YNi8Si3 (space group C2/c) by DFT-r2SCAN -> minimum nickel–silicon bond distance d$_{min}$ 2.32 Å, closest Ni–Ni contact distance 2.35 Å, minimum yttrium–nickel bond distance d$_{min}$ 2.93 Å
trigonal KLiRuCl$_6$ (space group P-31c) by r2SCAN+rVV10 -> density of states effective mass for electrons 11 m₀, effective conduction band density of states (300 K) 8.7e+20 cm⁻³, energy separation to the next conduction band of the same spin 0.00 eV, spin splitting between the conduction band edges 1.51 eV, hole effective mass 11 m₀, hole density-of-states effective mass 9.7 m₀